Simulation summary

DFT (r2SCAN) predicts that an O vacancy (charge +2) in amorphous InGaZnO4 of low density (5.53 g/cm³) (remark: not checked against measurements; a learned potential made the glass; without the cell's charged background, about 0.2 eV higher per unit of positive charge; with the core hole its sign may differ; some sites include a lasting rearrangement of the glass) has an O 1s core-level shift ΔE$_B$ in the initial-state approximation, averaged over all O within 4 Å of the defect and referenced to those atoms without the defect (mean value for 33 sites) of 0.20 eV, an initial-state O 1s ⟨E$_B$(with defect) − E$_B$(without defect)⟩ over the same O atoms within 4 Å of the defect (minimum of 33 sites) of -0.04 eV and an initial-state O 1s BE shift (avg. over O within 4 Å of the defect vs. same atoms without it, max. of 33 sites) of 0.57 eV.

DFT (r2SCAN) predicts that an O atom (bonded to 1 In and 2 Ga; 2.48 Å from the defect) at an O vacancy holding one H (charge -1; as H on metal; the missing O was bonded to 1 In and 2 Ga; nearest metals Ga at 1.4 Å, Ga at 1.6 Å, In at 2.4 Å, Ga at 2.9 Å and Ga at 3.4 Å) in amorphous indium gallium oxide with an atomic In:Ga ratio of 1:5 (remark: not checked against measurements; a learned potential made the glass; metals trap two of the electrons, and in HSE06 such forms are almost never as stable as charge +1; without the cell's charged background, about 0.2 eV higher per unit of positive charge; with the core hole its sign may differ) has an initial-state oxygen 1s core-electron binding energy minus its mean value in the film without defects of -0.67 eV and an initial-state chemical shift of the O 1s XPS binding energy from the same atom's defect-free value of -0.21 eV.

DFT (r2SCAN) predicts that an O atom (bonded to 4 Zn; 3.17 Å from the defect) at an O vacancy (charge +2; the missing O was bonded to 1 Ga and 2 Zn; nearest metals Ga at 1.8 Å, Zn at 2.1 Å, Zn at 2.5 Å, Zn at 3.2 Å and Zn at 3.6 Å) in amorphous gallium zinc oxide with an atomic Ga:Zn ratio of 1:5 (remark: not checked against measurements; a learned potential made the glass; without the cell's charged background, about 0.2 eV higher per unit of positive charge; with the core hole its sign may differ) has an initial-state oxygen 1s core-electron binding energy minus its mean value in the film without defects of 0.10 eV and an initial-state chemical shift of the O 1s XPS binding energy from the same atom's defect-free value of 0.24 eV.

DFT (r2SCAN) gives an O atom (bonded to 2 Ga and 1 Zn; 3.38 Å from the defect) at interstitial H (charge -1; as H on metal; nearest metals Ga at 1.5 Å, Ga at 3.3 Å, Zn at 3.3 Å, Ga at 3.3 Å and Ga at 3.4 Å) in amorphous gallium zinc oxide with an atomic Ga:Zn ratio of 2:1 (remark: not checked against measurements; a learned potential made the glass; usually not the lowest form at this charge; includes a lasting rearrangement of the glass; without the cell's charged background, about 0.2 eV higher per unit of positive charge; with the core hole its sign may differ) an initial-state oxygen 1s core-electron binding energy minus its mean value in the film without defects of 0.32 eV and an initial-state chemical shift of the O 1s XPS binding energy from the same atom's defect-free value of -0.02 eV.

DFT (r2SCAN) gives an O atom (bonded to 2 Ga and 1 Zn; 2.82 Å from the defect) at an O vacancy holding two H (charge 0; as two H on metals; the missing O was bonded to 3 Ga; nearest metals Ga at 1.9 Å, Ga at 2.1 Å, Ga at 2.6 Å, Ga at 3.0 Å and Ga at 3.4 Å) in amorphous gallium zinc oxide with an atomic Ga:Zn ratio of 5:1 (remark: not checked against measurements; a learned potential made the glass; with the core hole its sign may differ) an initial-state oxygen 1s core-electron binding energy minus its mean value in the film without defects of -0.01 eV and an initial-state chemical shift of the O 1s XPS binding energy from the same atom's defect-free value of -0.27 eV.

DFT (r2SCAN) gives an O atom (bonded to 4 Zn; 2.93 Å from the defect) at interstitial H (charge -1; as H on metal; nearest metals Zn at 1.6 Å, Zn at 1.6 Å, Ga at 3.0 Å, Zn at 3.5 Å and Zn at 3.6 Å) in amorphous gallium zinc oxide with an atomic Ga:Zn ratio of 1:2 (remark: not checked against measurements; a learned potential made the glass; usually not the lowest form at this charge; includes a lasting rearrangement of the glass; without the cell's charged background, about 0.2 eV higher per unit of positive charge; with the core hole its sign may differ) an initial-state oxygen 1s core-electron binding energy minus its mean value in the film without defects of -0.10 eV and an initial-state chemical shift of the O 1s XPS binding energy from the same atom's defect-free value of 0.20 eV.

DFT (r2SCAN) predicts that an O atom (bonded to 3 Ga; 3.58 Å from the defect) at interstitial H (charge -1; as a hydroxyl; nearest metals Ga at 2.3 Å, In at 2.4 Å, In at 2.5 Å, In at 2.7 Å and In at 2.8 Å) in amorphous indium gallium oxide with an atomic In:Ga ratio of 2:1 (remark: not checked against measurements; a learned potential made the glass; it may ionize in a larger cell; metals trap two of the electrons, and in HSE06 such forms are almost never as stable as charge +1; without the cell's charged background, about 0.2 eV higher per unit of positive charge; with the core hole its sign may differ) has an initial-state oxygen 1s core-electron binding energy minus its mean value in the film without defects of 0.67 eV and an initial-state chemical shift of the O 1s XPS binding energy from the same atom's defect-free value of 0.00 eV.

DFT (r2SCAN) gives an O atom (bonded to 2 In and 1 Ga; 2.88 Å from the defect) at interstitial H (charge +1; as a hydroxyl; nearest metals Zn at 2.5 Å, Zn at 2.5 Å, Ga at 2.5 Å, In at 2.7 Å and In at 3.2 Å) in In-Ga-Zn oxide (amorphous, 2:1:2 metal atomic ratio) (remark: not checked against measurements; a learned potential made the glass; without the cell's charged background, about 0.2 eV higher per unit of positive charge; with the core hole its sign may differ) an initial-state oxygen 1s core-electron binding energy minus its mean value in the film without defects of 0.05 eV and an initial-state chemical shift of the O 1s XPS binding energy from the same atom's defect-free value of 0.07 eV.

DFT (r2SCAN) gives an O atom (bonded to 1 In and 3 Zn; 3.43 Å from the defect) at interstitial H (charge -1; as a hydroxyl; nearest metals Zn at 2.5 Å, Zn at 2.7 Å, In at 2.8 Å, Zn at 2.8 Å and In at 3.1 Å) in amorphous indium zinc oxide with an atomic In:Zn ratio of 1:2 (remark: not checked against measurements; a learned potential made the glass; it may ionize in a larger cell; metals trap two of the electrons, and in HSE06 such forms are almost never as stable as charge +1; includes a lasting rearrangement of the glass; without the cell's charged background, about 0.2 eV higher per unit of positive charge; with the core hole its sign may differ) an initial-state oxygen 1s core-electron binding energy minus its mean value in the film without defects of 0.00 eV and an initial-state chemical shift of the O 1s XPS binding energy from the same atom's defect-free value of 0.03 eV.

DFT (r2SCAN) predicts that an O atom (of a hydroxyl; neighbours Zn at 1.98 Å (which has 4 O), In at 2.21 Å (3 O); H at 0.980 Å; 0.98 Å from the defect) at interstitial H (charge -1; as a hydroxyl; nearest metals Zn at 2.4 Å, In at 2.5 Å, Zn at 2.6 Å, In at 2.8 Å and In at 3.1 Å) in amorphous indium zinc oxide with an atomic In:Zn ratio of 2:1 (remark: not checked against measurements; a learned potential made the glass; metals trap two of the electrons, and in HSE06 such forms are almost never as stable as charge +1; includes a lasting rearrangement of the glass; without the cell's charged background, about 0.2 eV higher per unit of positive charge; with the core hole its sign may differ) has an initial-state oxygen 1s core-electron binding energy minus its mean value in the film without defects of 0.43 eV and an initial-state chemical shift of the O 1s XPS binding energy from the same atom's defect-free value of 0.83 eV.

DFT (r2SCAN) gives an O atom (bonded to 2 In and 1 Ga; 2.77 Å from the defect) at an O vacancy with one H 4.4 Å away (charge -1; as H on metal; the missing O was bonded to 3 In; the metals nearest to the vacant site are In at 1.5 Å, In at 2.2 Å, Ga at 2.5 Å, In at 2.7 Å and In at 3.5 Å) in In-Ga-Zn oxide (amorphous, 3:1:2 metal atomic ratio) (remark: not checked against measurements; a learned potential made the glass; it may ionize in a larger cell; metals trap two of the electrons, and in HSE06 such forms are almost never as stable as charge +1; includes a lasting rearrangement of the glass; without the cell's charged background, about 0.2 eV higher per unit of positive charge; with the core hole its sign may differ) an initial-state oxygen 1s core-electron binding energy minus its mean value in the film without defects of 0.03 eV and an initial-state chemical shift of the O 1s XPS binding energy from the same atom's defect-free value of 0.09 eV.

DFT (r2SCAN) predicts that an O atom (bonded to 2 In and 1 Ga; 2.67 Å from the defect) at an O vacancy with one H 2.9 Å away (charge -1; as H on metal; the missing O was bonded to 2 In, 1 Ga and 1 Zn; the metals nearest to the vacant site are Ga at 1.4 Å, In at 2.0 Å, In at 2.2 Å, Zn at 2.4 Å and Ga at 3.2 Å) in In-Ga-Zn oxide (amorphous, 3:1:1 metal atomic ratio) (remark: not checked against measurements; a learned potential made the glass; the structure isn't a minimum in HSE06; it may ionize in a larger cell; metals trap two of the electrons, and in HSE06 such forms are almost never as stable as charge +1; without the cell's charged background, about 0.2 eV higher per unit of positive charge; with the core hole its sign may differ) has an initial-state oxygen 1s core-electron binding energy minus its mean value in the film without defects of -0.44 eV and an initial-state chemical shift of the O 1s XPS binding energy from the same atom's defect-free value of -0.11 eV.